We ran LDA on wurtzite AlN alloyed with Zn and Ge at 25% and 25% of the cation sites, respectively (cell relaxed to zero stress, single Al24Zn12Ge12N48 SQS, all units switched together via the layered hexagonal phase) (remark: the same calculation in r2SCAN+rVV10 missed its lab check; real films switch at far lower fields) and found that its intrinsic coercive field from the path's steepest slope (forward) is 39.2 MV/cm and its intrinsic coercive field from the path's steepest slope (backward) is 36.9 MV/cm.
We ran r2SCAN on cation-codoped polar orthorhombic HfO2 containing La (6.25% of cation sites) and Ta (6.25% of cation sites) ((001) film with ε_xx = ε_yy = +2% in the film plane, one Hf28La2Ta2O64 SQS supercell, homogeneous reversal, former spacer layers carrying the polarization afterwards and former polar layers acting as spacers) (remark: the same calculation in r2SCAN+rVV10 missed its lab check; real films switch at far lower fields) and found that its intrinsic coercive field from the path's steepest slope (forward) is 23.5 MV/cm and its intrinsic coercive field from the path's steepest slope (backward) is 22.5 MV/cm.
When o-ZrO2 (Pca2₁, polar) (0% biaxially strained (011) film, homogeneous polarization reversal, O ions traversing the metal planes, Pbcm path) is calculated with r2SCAN (remark: the same calculation in r2SCAN+rVV10 missed its lab check; real films switch at far lower fields), the intrinsic coercive field from the path's steepest slope (forward) is 14.7 MV/cm and the intrinsic coercive field from the path's steepest slope (backward) is 14.7 MV/cm.
When wurtzite AlN with Ca on 8.33% of the cation sites and Ti on 8.33% of the cation sites ((0001) film at -1% biaxial strain, one quasi-random Al40Ca4Ti4N48 cell, uniform polarization reversal through the layered hexagonal structure) is calculated with r2SCAN (remark: the same calculation in r2SCAN+rVV10 missed its lab check; real films switch at far lower fields), the intrinsic coercive field from the path's steepest slope (forward) is 36.8 MV/cm and the intrinsic coercive field from the path's steepest slope (backward) is 35.9 MV/cm.
When HfO2 (orthorhombic, Pca21, polar) with 1.56% of the anions replaced by N and 1.56% by F (Pbcm-mediated uniform switching, O displaced through the metal planes, Hf32O62NF supercell, no external stress) is calculated with r2SCAN+rVV10 (remark: this method missed its lab check; real films switch at far lower fields), the intrinsic coercive field from the path's steepest slope (forward) is 19.3 MV/cm and the intrinsic coercive field from the path's steepest slope (backward) is 19.3 MV/cm.
We ran r2SCAN on tin-doped ZrO2 in the polar Pca2_1 phase, Sn on 6.25% of cation sites ((111) film with ε_xx = ε_yy = -2% in the film plane, one Zr30Sn2O64 SQS supercell, homogeneous reversal via space group Pbcm, O atoms traversing the cation planes) (remark: the same calculation in r2SCAN+rVV10 missed its lab check; real films switch at far lower fields) and found that its intrinsic coercive field from the path's steepest slope (forward) is 13.3 MV/cm and its intrinsic coercive field from the path's steepest slope (backward) is 13.4 MV/cm.
We ran PBEsol on the polar Pca2₁ phase of ZrO2 with 6.25 cat.% In and compensating vacancies on 1.56% of O sites (biaxially strained (0%) (001) film, single Zr30In2O63 SQS, coherent polarization reversal through the tetragonal structure) (remark: the same calculation in r2SCAN+rVV10 missed its lab check; real films switch at far lower fields) and found that its intrinsic coercive field from the path's steepest slope (forward) is 8.1 MV/cm and its intrinsic coercive field from the path's steepest slope (backward) is 8.9 MV/cm.
We ran r2SCAN on wurtzite-phase AlN in which 12.5% of the cations are replaced by magnesium and 12.5% by zirconium, with the substituents filling entire cation columns along the polar axis (zero stress, Al36Mg6Zr6N48 supercell, homogeneous polarization switching via the layered hexagonal phase) (remark: the same calculation in r2SCAN+rVV10 missed its lab check; real films switch at far lower fields) and found that its intrinsic coercive field from the path's steepest slope (forward) is 22.9 MV/cm and its intrinsic coercive field from the path's steepest slope (backward) is 22.3 MV/cm.
When the polar Pca2₁ phase of ZrO2 with 6.25 cat.% Er and compensating vacancies on 1.56% of O sites ((001) film with ε_xx = ε_yy = 0% in the film plane, one Zr30Er2O63 SQS supercell, homogeneous reversal, former spacer layers carrying the polarization afterwards and former polar layers acting as spacers) is calculated with r2SCAN (remark: the same calculation in r2SCAN+rVV10 missed its lab check; real films switch at far lower fields), the intrinsic coercive field from the path's steepest slope (forward) is 7.4 MV/cm and the intrinsic coercive field from the path's steepest slope (backward) is 5.4 MV/cm.
We ran PBEsol on polar orthorhombic (Pca21) Hf0.5Zr0.5O2 with La on 3.12% of the cation sites and P on 3.12% of the cation sites (stress-free, one quasi-random Hf15Zr15LaPO64 cell, uniform polarization reversal with the polar and spacer layers swapping roles) (remark: the same calculation in r2SCAN+rVV10 missed its lab check; real films switch at far lower fields) and found that its intrinsic coercive field from the path's steepest slope (forward) is 11.4 MV/cm and its intrinsic coercive field from the path's steepest slope (backward) is 6.8 MV/cm.
When O-deficient orthorhombic Pca2_1 ZrO2 with uncompensated vacancies on 1.56% of the O sites ((001) film at 0% biaxial strain (Zr32O63 cell), homogeneous polar-to-reversed-polar path via tetragonal symmetry) is calculated with r2SCAN+rVV10 (remark: this method missed its lab check; real films switch at far lower fields), the intrinsic coercive field from the path's steepest slope (forward) is 10.6 MV/cm and the intrinsic coercive field from the path's steepest slope (backward) is 10.7 MV/cm.
When wurtzite GaN alloyed with Mg and Ti at 8.33% and 8.33% of the cation sites, respectively (ε = +2% (biaxial), (0001) film, Ga40Mg4Ti4N48 SQS supercell, collective wurtzite-to-wurtzite inversion via the layered-hexagonal geometry) is calculated with PBEsol (remark: the same calculation in r2SCAN+rVV10 missed its lab check; real films switch at far lower fields), the intrinsic coercive field from the path's steepest slope (forward) is 26.9 MV/cm and the intrinsic coercive field from the path's steepest slope (backward) is 26.0 MV/cm.